the elementary step Al(N(CH3)2)Cl* → N(CH3)2* + AlCl* over NiAl(110) (Al/Ni-terminated) was studied in r²SCAN+rVV10//rev-vdW-DF2 (remark: this method puts whole depositions too far uphill), where its reaction energy relative to isolated adsorbed species, without coadsorbate interactions equals 0.95 eV. Within rev-vdW-DF2//r²SCAN+rVV10, the reaction MoCl5 → MoCl4* + Cl* at a full inhibitor layer of tris(dimethylamino)(methyl)silane (bound by SiMe(NMe2)3 → SiC5H15N2* + C2H6N*; 1.3 per nm²) on clean Mo(110) (A = 1.54 nm² per cell) (remark: not checked against measurements; the inhibitors move aside, over an unknown barrier) is found to have a ΔE_rxn (separated reactants → adsorbed products) of -2.38 eV. The reaction [C6H15O3Si]* + HfCp(NMe2)3 → NMe2* + [C6H15O3Si]Hf(C5H5)(NMe2)2* (HfCp(NMe2)3 = (cyclopentadienyl)tris(dimethylamido)hafnium) at a full inhibitor layer of trimethoxy(propyl)silane (bound by Si(nPr)(OMe)3 → SiC6H15O3* + ½ H2; 1.9 per nm²) on clean Ru(0001) (A = 1.57 nm² per cell) was studied in optB88-vdW//r²SCAN+rVV10 (remark: not checked against measurements), where its ΔE_rxn (separated reactants → adsorbed products) equals 0.42 eV. The reaction Si-H* + Ru(tmm)(CO)3 → Si-Ru(CO)3(tmm·H)* (Ru(tmm)(CO)3 = tricarbonyl(trimethylenemethane)ruthenium) on Si(100)-(2×1), with one H on each dimer atom (1.18 nm² cell) was studied in ωB97M-V//r²SCAN+rVV10 (remark: not checked against measurements), where its ΔE_rxn (separated reactants → adsorbed products) equals -0.94 eV. CH2CHOH(ads) → CH2COH(ads) + H(ads) on the Ni(111) surface was studied in r²SCAN+rVV10//rev-vdW-DF2 (remark: not checked against measurements), where its reaction energy relative to isolated adsorbed species, without coadsorbate interactions equals -0.10 eV. Within rev-vdW-DF2, Ta–ligand bond scission in Ta(CH3C(CH2)CH3)I4* giving TaI4* + CH3C(CH2)CH3* over Al-terminated Al3Ta(110) (remark: this method puts whole depositions too far uphill) is found to have a reaction energy relative to isolated adsorbed species, without coadsorbate interactions of -1.12 eV. Within RPBE//rev-vdW-DF2, N(CH3)2 ligand loss, Al(N(CH3)2)Cl2* → AlCl2* + N(CH3)2*, on the Al/Co-terminated (110) face of CoAl (remark: this method puts whole depositions too far uphill) is found to have a reaction energy relative to isolated adsorbed species, without coadsorbate interactions of 0.28 eV. Within r²SCAN+rVV10, the reaction O-H* + O-AlMeCl* → (O)2AlCl* + CH4 (later ligand exchange; following O-H* + AlMe2Cl → O-AlMeCl* + CH4; the grafted Al is bonded to one O and two OH of the surface) on OH-terminated α-Al2O3(0001) with a bridging-OH coverage of 15.3 per nm² (A = 1.37 nm² per surface cell) (remark: not checked against measurements) is found to have an energy change of reaction, final state = separated products of -1.30 eV, a surface reaction energy excluding product desorption of -1.50 eV and a desorption energy of the volatile product of 0.19 eV.